Calculated properties

Crystal  Method  Remark  Result
single Mo adatom on the W(211) surface  PBEsol  -  nearest W neighbor distance in the transition-state geometry of the most favorable hop 2.38 Å; height above the topmost atom of the clean surface at the saddle point of the lowest-barrier hop 1.10 Å; Bader charge in the transition state (TS) of the easiest hop -0.07 e; magnitude of the adatom's Hirshfeld magnetic moment (spin only) at the easiest hop's transition state 0.00 μB
reaction TiCl* + H* → Ti* + HCl* on Si-terminated C49-TiSi2(021) (axes a < c < b)  optB88-vdW//rev-vdW-DF2  the same calculation in rev-vdW-DF2 missed its lab check  energy barrier measured from the isolated adsorbed reactants 2.57 eV